crystal, space group, functional, crystal density [g/cc], energy relative to the most stable decomposition products [meV per atom], experiment
orthorhombic CaVO3, No. 62, r2SCAN+U, 4.29, -3, "density = 4.291 g/cm³ (perovskite type, X-ray cell volume)"